* fcc Rh(111) / Mo-terminated A15 Mo3Si(001) junction, listed from the bottom up, matched at 15:4 surface cells, strained by up to 1.4%, each crystal's close-packed rows turned from the last one's by 14°: r²SCAN + Landauer transport (remark: this method missed its lab check on sharp joins of pure metals; an idealized interface; may not be converged; it has moments that may be an artifact) specific resistance 1.34 fΩ m², mean electron reflection probability (incident from the lower Rh) 79.3 %, mean electron reflection probability (incident from the upper Mo3Si) 43.1 %, Landauer conductance per area 0.4577 ×10¹⁵ S/m²
* H_i in the interfacial region of Si4O5N2 on Si(001), 0.5 Å into the Si from interface 2, bonded to 1 N at charge +1, bonded to 1 Si at charge -1: HSE06 (remark: one site in one model; its depth differs with its charge; this method missed its lab check) transition level above valence band of Si (+1/-1) 1.11 eV, transition level below conduction band of Si (+1/-1) 0.02 eV, transition level above valence band of amorphous Si4O5N2 (+1/-1) 3.32 eV, transition level below conduction band of amorphous Si4O5N2 (+1/-1) 2.68 eV
* bare Mo(110), MoCl5 adsorbed on a full inhibitor layer of butanethiol (bound by BuSH → C4H9S* + ½ H2; 5.9 per nm²), less one molecule per cell,, 1.54 nm² cell, gas at 10 Pa: transition-state theory on optB88-vdW//r²SCAN+rVV10 (remark: not checked against measurements; it binds more strongly between the inhibitors; the adsorbed precursor is ionized, so this holds only at about one per cell; with estimated vibrations) log10 of the equilibrium fractional coverage by the intact molecule, ignoring reactions (400 °C) -0.1
* amorphous In-Ga-Zn oxide (In:Ga:Zn = 5:1:3), In atom (bonded to 5 O; to 6 O without the defect; 3.45 Å from the defect) at interstitial H (charge +1; as a hydroxyl; nearest metals Zn at 2.3 Å, Zn at 2.6 Å, In at 2.6 Å, In at 2.6 Å and Ga at 2.8 Å): r²SCAN (remark: not checked against measurements; a learned potential made the glass; without the cell's charged background, about 0.2 eV higher per unit of positive charge; with the core hole its sign may differ) initial-state In 1s binding-energy shift (relative to its element's mean in the defect-free film) 0.28 eV, initial-state In 1s binding-energy shift (relative to the same atom without the defect) -0.04 eV
* an isolated pair of neutral Br and Te atoms, lowest electronic state found, head-on collision, by centre-of-mass energy: scalar-relativistic PBE0 (remark: not checked against measurements) distance of closest approach (at 1 eV) 1.965 Å, distance of closest approach (at 3 eV) 1.883 Å, distance of closest approach (at 10 eV) 1.713 Å, distance of closest approach (at 30 eV) 1.489 Å, distance of closest approach (at 100 eV) 1.194 Å, distance of closest approach (at 300 eV) 0.929 Å
* an extra Al atom in amorphous MgAl2O4, charge 0, mean over cells' lowest sites: PBEsol on r²SCAN geometries (remark: not checked against measurements; a learned potential made the glass; an electronic state is unsure) solution energy (against bulk Al) 2.43 eV, solution energy (against a free Al atom) -1.37 eV
* gas-phase reaction Si(SiH3)Cl3 → Si(SiH3)Cl2 + Cl: a collision-limit estimate on r²SCAN-D4//PBE0-D3(BJ) (remark: not checked against measurements) log10 of an upper bound on the high-pressure rate constant in s⁻¹ (200 °C) -30.5, log10 of an upper bound on the high-pressure rate constant in s⁻¹ (300 °C) -22.1, log10 of an upper bound on the high-pressure rate constant in s⁻¹ (400 °C) -16.2
* RhCl(PF3)(ads) → RhCl(ads) + PF3(ads) on RhSi(011) with Si termination, MnP structure type, axes b < a < c: optB88-vdW//rev-vdW-DF2 (remark: this method puts whole depositions too far uphill) reaction energy (each species adsorbed separately) 0.50 eV
* titanium disilicide (TiSi2) [Fddd], Rh dissolved, rich limits set by the pure elements or spontaneous vacancies, ignoring other compounds: PBEsol on r²SCAN geometries (remark: not checked against measurements) equilibrium activation energy of diffusion as an interstitial, from its most stable site (Ti-rich) 2.65 eV, equilibrium activation energy of diffusion as an interstitial, from its most stable site (Si-rich) 4.21 eV
* wurtzite AlN [P63mc], Zr migration by the vacancy mechanism, path: the lowest for long-range travel, on Al's site, paired with a vacancy of Al, charge -2: r²SCAN (remark: not checked against measurements) migration barrier 3.03 eV
* the gas-phase dissociative electron attachment e⁻ + Me2C=CH2 → CH3C(CH)CH3⁻ + H, parent molecule: isobutene: r²SCAN-D4//ωB97X-D3(BJ) (remark: not checked against measurements) thermochemical threshold energy at 0 K 4.03 eV
* α-germanium, Li_Ge defect, charge -1, 2 unpaired electrons, no free-carrier scattering, 1e20 defects/cm³, 300 K, relaxation-time approximation: r²SCAN + T-matrix and Boltzmann transport (remark: this method missed its lab check on dopants that give free carriers; leaves out scattering by the defect's spin or reorientation; rough, as its electronic state depends on the k-points; rough, as an atom is too loosely held to be harmonic) phonon frequency (below which 50% of the heat is carried) 0.85 THz, phonon mean free path (below which 50% of the heat is carried) 720 nm
* amorphous InGaZnO4 (cooled at 3 K/ps), O atom (bonded to 2 In, 1 Ga and 1 Zn; 3.19 Å from the defect) at interstitial H (charge -1; as a hydroxyl; nearest metals In at 2.3 Å, Ga at 2.5 Å, In at 2.5 Å, Ga at 2.8 Å and Zn at 3.0 Å): HSE06 on r²SCAN geometries (remark: such values missed their lab check; a learned potential made the glass; metals trap two of the electrons, and in HSE06 such forms are almost never as stable as charge +1) quadrupole coupling C_Q of ¹⁷O -2.12 MHz
* Be atom inserted into amorphous Al2O3, charge +2, mean over cells: r²SCAN (remark: not checked against measurements; a learned potential made the glass) barrier to migrate 10 Å from its lowest site 2.56 eV
* dititanium nitride (Ti2N) [P42/mnm], Mn_N defect: r²SCAN (remark: not checked against measurements) solution energy (against bulk Mn and N2) 7.05 eV
* ion-pair process e⁻ + GeH2(GeH3) → [GeH2]⁻ + [GeH3]⁺ + e⁻ (gas phase): ωB97M-V//ωB97X-D3(BJ) (remark: not checked against measurements) thermochemical threshold energy at 0 K 8.69 eV